Simulation summary

## a-SiO₂ (4.1 OH/nm²), tetrakis(dimethylamido)hafnium adsorbed on a full inhibitor layer of tris(dimethylamino)(methyl)silane (bound by SiMe(NMe2)3 + H* → SiC5H15N2* + C2H7N; 1.4 per nm²), less one molecule per cell,, 1.45 nm² surface unit cell, gas-phase pressure of 10 Pa
transition-state theory on r2SCAN+rVV10 results
remark: not checked against measurements; one patch of a glass that a learned potential made; the slab has a lower form; with estimated vibrations
log₁₀ of the equilibrium fractional surface coverage of the undissociated molecule at 250 °C, reactions excluded: -4.1

## product complex of the gas-phase protolysis Ir(MeCp)(cod) + HI → Ir(cod)I + MeCpH, singlet; MeCpH: 1-methylcyclopentadiene, cod: 1,5-cyclooctadiene
ωB97M-V//ωB97X-D3(BJ) results
remark: not checked against measurements
H_rel (298 K, separated reactants as zero): -53.3 kJ mol⁻¹

## uncharged aqueous species [Hf(CO₃)(OH)₂(H₂O)₃], pentagonal bipyramidal, singlet, ligand bound by 2 O; ligand, in any protonation state: carbonate
B3LYP-D4/C-PCM with 12 explicit outer waters results
Hf–O(ligand) distance (mean): 2.194 Å
mean Hf–O(hydroxido) bond length: 2.078 Å
average Hf–Ow bond distance: 2.231 Å
number of H-bonds donated to outer-shell waters: 5
number of hydrogen bonds accepted from outer-sphere water molecules: 7

## amorphous InGaZnO4 (cooled at 270 K/ps), Zn atom (bonded to 4 O at 1.89 to 2.09 Å), defect-free, quenched sample 1
r2SCAN with semicore states results
remark: such values missed their lab check; a learned potential made the glass
⁶⁷Zn C_Q: -26.9 MHz

## gaseous YBr, name: yttrium monobromide
PBE0-D3(BJ)//ωB97X-D3(BJ) results
remark: not checked against measurements
IE_v: 6.35 eV
adiabatic ionisation energy: 6.31 eV
vertical electron affinity: 0.74 eV
AEA: 0.85 eV
anion vertical detachment energy: 0.96 eV

## Σ19 (116)[1-10] symmetric tilt grain boundary in fcc Al
r2SCAN + Landauer transport results
remark: this method missed its lab check; a lower structure may exist
specific resistance: 0.342 fΩ m²
electron reflection coefficient R (mean): 33.3 %
ballistic Landauer conductance per unit area: 0.9717 ×10¹⁵ S/m²

## aqueous cleavage of the Si-H bond of Si(SiH3)(CH3)(OH)-H (a cluster model of silicon with carbon) by F⁻, 3 additional explicit water molecules, 1 M etchant, associative mechanism
PBE0-D3(BJ)/SMD//B3LYP-D4 results
remark: this method missed its lab check
activation free energy at 25 °C (largest rise from the reactants or any earlier minimum): 80.5 kJ mol⁻¹
log10 of the pseudo-first-order Eyring rate constant per bond in s⁻¹ at 25 °C and 1 mol/L etchant: -1.3

## interstitial hydrogen in amorphous indium gallium zinc oxide (In:Ga:Zn = 1:3:2), model 5 (168 atoms/cell), Fermi level at EC, reservoir ½H₂
HSE06 (relaxed in HSE06) results
remark: a learned potential made the glass; not checked against measurements; includes a lasting rearrangement of the glass
minimum formation energy across sites in the -1 charge state (O–H configuration with two electrons trapped nearby): 0.27 eV

## Zr5SiSb3 (P63/mcm), r2SCAN structure
DFT-r2SCAN results
Sharvin conductance per unit area through the (0001) plane: 0.327 ×10¹⁵ S/m²
Sharvin conductance per unit area through the (101̄0) plane: 0.231 ×10¹⁵ S/m²
Sharvin conductance per unit area through the (112̄0) plane: 0.230 ×10¹⁵ S/m²
Sharvin conductance per unit area through the (101̄1) plane: 0.290 ×10¹⁵ S/m²

## Si (Fd3̄m, #227), intrinsic SF on (111)
DFT-r2SCAN results
fault energy per unit area: 54.6 mJ/m²
unrelaxed fault energy: 58.4 mJ/m²

## Mo (734) surface (Im3̄m, #229), unreconstructed (211) vicinal
RPBE on rescaled PBEsol geometries results
remark: not checked against measurements
WF: 3.95 eV
experiment: Mo (bcc, Im-3m): work function = 4.6 eV

## interstitial hydrogen in amorphous indium gallium zinc oxide (In:Ga:Zn = 5:1:3), electron chemical potential at the CBM, ½H₂ as the reservoir
DD-PBE0 results
remark: a learned potential made the glass; not checked against measurements
SD of E_form over sites (charge state +1): 0.26 eV
site-to-site standard deviation of the defect formation energy (q = -1, hydride only for q = -1): 0.21 eV

## the aqueous cleavage of the Si-Ge bond of Si(GeH3)F2-GeH3 (a cluster model of SiGe) by F⁻, 3 further explicit waters, etchant at 1 mol/L, associative path
LC-ωPBE-D3(BJ)/SMD//B3LYP-D4 results
remark: this method missed its lab check
ΔG of the product complex vs. separated reactants (25 °C): -95.5 kJ mol⁻¹

## C (Fd3̄m, #227), strained along the (100) plane normal, no lateral cell relaxation
DFT-r2SCAN results
strain energy at 1.2% tensile strain: 2.7 meV/atom
strain energy at 3% tensile strain: 17.0 meV/atom
strain energy at 6% tensile strain: 66.5 meV/atom
strain energy at 9% tensile strain: 145.9 meV/atom
strain energy at 12% tensile strain: 252.6 meV/atom
strain energy at 15% tensile strain: 384.2 meV/atom

## Si dangling bond back-bonded to three Si atoms near the HfO₂/Si(001) interface, 0.6 Å into the Si from interface 1, the upper (001) face of Si against HfO2, total charge +1, reaction: among the atoms of Si-H + H on an anion, a step that breaks Si-H and O-H and forms Si-H and O-H
r2SCAN + transition-state theory with a kT/h prefactor results
remark: one path at one site in one model; a more direct path may be much lower; the reactants have a lower arrangement; the same calculation in HSE06 missed its lab check
base-10 logarithm of the zero-point-corrected forward rate in s⁻¹ at 125 °C: -1.9
base-10 logarithm of the zero-point-corrected forward rate in s⁻¹ at 400 °C: 4.4

## a shorted capacitor of polar (Pca21) Hf0.5Zr0.5O2 (001) between RhAl(110) electrodes, 8 cation planes thick, ordered alloy, CsCl-type RhAl strained to fit the film, abrupt single-domain model, polarization counted from cubic fluorite, polarized from bottom to top, with one O moved from the film's outermost layer into the electrode at the top interface, one per 79 Å², neutral cell, planes counted from the interface that the polarization points away from
r2SCAN+rVV10 results
remark: not checked against measurements; an electrode reconstructed; the defect is spread over several sites
defect-induced band shift in cation layer 1 with respect to the Fermi level: -0.05 eV
defect-induced band shift in cation layer 2 with respect to the Fermi level: -0.09 eV
defect-induced band shift in cation layer 3 with respect to the Fermi level: -0.13 eV
defect-induced band shift in cation layer 4 with respect to the Fermi level: -0.15 eV
defect-induced band shift in cation layer 5 with respect to the Fermi level: -0.18 eV
defect-induced band shift in cation layer 6 with respect to the Fermi level: -0.22 eV

## gaseous Se, name: selenium atom
ωB97M-V//ωB97X-D3(BJ) results
remark: not checked against measurements
AEA: 1.98 eV

## 4H-SiC, Cu_Si defect, 4H polytype, charge -1, spin 1, on the hexagonal site of Si, about C3v symmetry, nucleus: C with 4 Si at 1.88 to 1.89 Å, 4.8 Å from the atom with the most spin, mean of 3 alike
r2SCAN on HSE06 geometries results
remark: not fully relaxed; in a test radical the isotropic part was over 25% off the all-electron value
isotropic ¹³C hyperfine coupling constant: 3.01 MHz
¹³C anisotropic hyperfine parameter b (A∥ = a + 2b): 0.99 MHz

## Zn-Sn co-doped wurtzite AlN with 25% Zn and 25% Sn on the cation sites, zero external stress, random alloy modelled by one Al₂₄Zn₁₂Sn₁₂N₄₈ SQS
DFT-r2SCAN results
remark: the same calculation in r2SCAN+rVV10 missed its lab check
kt²: 4.8 %

## gas-phase reaction MoOCl4 + Si(OCH3)(OSiH3)3 → MoO(CH3O)Cl3 + SiCl(OSiH3)3, second reactant: a molecular model of a methoxy group; surface modeled: silica
transition-state theory with Eckart tunneling on ωB97M-V//ωB97X-D3(BJ) results
remark: not checked against measurements
log10 of the fraction of collisions leading to reaction at 100 °C (high-pressure limit): -14.3
log10 of the fraction of collisions leading to reaction at 200 °C (high-pressure limit): -13.0
log10 of the fraction of collisions leading to reaction at 300 °C (high-pressure limit): -12.0
log10 of the fraction of collisions leading to reaction at 400 °C (high-pressure limit): -11.3

## near-surface diffusion of atomic C into the Ru(0001) slab, 1.7 × 10¹⁴ C atoms/cm², migration from the most favorable site no deeper than 2.15 Å to the most favorable one 2.15–4.3 Å deep
RPBE + harmonic transition-state theory on rescaled rev-vdW-DF2 geometries and vibrations results
log₁₀(k/s⁻¹) at 200 °C: -12.5
log₁₀(k/s⁻¹) at 300 °C: -8.1
log₁₀(k/s⁻¹) at 400 °C: -5.0

## the reaction hfac* + H2O* → Hhfac* + OH* on Cu(111), Hhfac: hexafluoroacetylacetone (enol), hfac: hexafluoroacetylacetonate
rev-vdW-DF2 results
remark: this method missed its lab check; a lower minimum lies just before the saddle
activation barrier with respect to the separately adsorbed reactants: 0.40 eV

## gas-phase dissociative ionization e⁻ + CuH(vtms) → CuH⁺ + SiMe3(vinyl) + 2 e⁻, vtms: vinyltrimethylsilane
B2GP-PLYP-D3(BJ)//ωB97X-D3(BJ) results
remark: not checked against measurements
thermodynamic energy threshold E_thr at 0 K: 11.36 eV

## gaseous W(CO)2(N2)⁻, doublet, anion of: dicarbonyl(dinitrogen)tungsten
ωB97X-D3(BJ) results
W–C distance (center to ligand): 1.903 Å
W–N distance (center to ligand): 1.970 Å
C-W-C bond angle: 83 degrees
θ(C–W–N): 89 degrees